Computed values

HfNbAs (Pnma, No. 62) / r2SCAN / net magnetic moment 0.00 μB/atom
BaLaY3Si3O13 (P63, No. 173) / r2SCAN / net magnetic moment 0.00 μB/atom
delafossite PrCuO2 / r²SCAN+rVV10 (remark: 4f moments left out) / net magnetic moment 0.00 μB/atom
SrScHf4Pt4Cu2Sn5Sb (P3m1, No. 156) / r2SCAN / net magnetic moment 0.00 μB/atom
MgCoGa2 (I4/mmm, No. 139) / r2SCAN / net magnetic moment 0.00 μB/atom
Rh5Si3 (Pbam, No. 55) / r2SCAN / net magnetic moment 0.00 μB/atom
Ba5Ti2N6 (P-1) / HSE06 / net magnetic moment 0.00 μB/atom
Si6P (Pnma, No. 62) / r2SCAN / net magnetic moment 0.00 μB/atom
CaMgHf3C2O3 (R3m, No. 160) / r2SCAN / net magnetic moment 0.00 μB/atom
Be2W3O8 (P63mc, No. 186) / r2SCAN / net magnetic moment 0.00 μB/atom
AcIn3 (P63/mmc, No. 194) / r²SCAN+rVV10 / net magnetic moment 0.00 μB/atom
NiGaAl2 (Pnma, No. 62) / r2SCAN / net magnetic moment 0.00 μB/atom
NdPdSb2 (P4/nmm, No. 129) / r2SCAN (remark: 4f moments left out) / net magnetic moment 0.00 μB/atom
nickel(IV) oxide (Pbcn, No. 60) / r²SCAN+U+rVV10 / net magnetic moment 0.00 μB/atom
Sc3Hf2TaB12 (P6/mmm, No. 191) / r2SCAN / net magnetic moment 0.00 μB/atom
Th2As3S (Pmma, No. 51) / r²SCAN+rVV10 / net magnetic moment 0.00 μB/atom
KNa2PO4 (Pna21, No. 33) / r2SCAN / net magnetic moment 0.00 μB/atom
TiTaO4 (I-4m2, No. 119) / PBEsol (remark: the magnetic order is undecided) / net magnetic moment 0.12 μB/atom
copper metagermanate (R-3, No. 148) / r²SCAN+U / net magnetic moment 0.00 μB/atom
AlSiS3 (P-31m, No. 162) / r²SCAN+rVV10 / net magnetic moment 0.00 μB/atom
Sn3IrF3 (R-3c, No. 167) / r2SCAN / net magnetic moment 0.00 μB/atom
GaV4N3 (P63/mmc, No. 194) / r2SCAN / net magnetic moment 0.00 μB/atom
PtSnO4 (Cmmm) / r2SCAN / net magnetic moment 0.00 μB/atom
NiBeAl3 (Cmcm, No. 63) / r2SCAN / net magnetic moment 0.00 μB/atom
RbGdTi2O6 (Cmc21) / HSE06 (remark: the magnetic order is undecided) / net magnetic moment 0.00 μB/atom
LaPtP (P213) / r2SCAN / net magnetic moment 0.00 μB/atom
Sn3Te2Se (P3m1, No. 156) / r²SCAN+rVV10 / net magnetic moment 0.00 μB/atom
(SF3)(BF4) (I222) / r²SCAN+rVV10 / net magnetic moment 0.00 μB/atom
BeGaAsTe (Pmn21) / r²SCAN+rVV10 / net magnetic moment 0.00 μB/atom
Sr2HfZrSe2S4 (P21/c, No. 14) / r²SCANh / net magnetic moment 0.00 μB/atom
ZnGeN2 (Pca21) / r2SCAN / net magnetic moment 0.00 μB/atom
Au3ScO6 (C2/m, No. 12) / r2SCAN / net magnetic moment 0.00 μB/atom